Calculated properties

crystal  symmetry  system  theory  calculated band gap [eV]
AgLiCdO2  No. 12  constrained to the NaLiCdO2 lattice  DFT-PBEsol  0.15
MoPtAl2  P4/mmm  -1% biaxial strain in the (001) plane  rSCAN  0.00
Sc2GeS  No. 166  -  vdW-DF3-opt1  0.00
SrMgAg2In2  No. 12  -  hybrid DFT (HSE06)  0.00
Zr2VC3  No. 71  -  DFT (r2SCAN)  0.00
CaGe3S4  No. 6  -2.4% (010) biaxial strain  evGW0@r²SCAN  0.88
CaSiTeO6  No. 188  -  hybrid DFT (HSE06)  5.36
SnSi2Ge2  No. 8  at 1.5 gigapascals  DFT (LDA)  0.17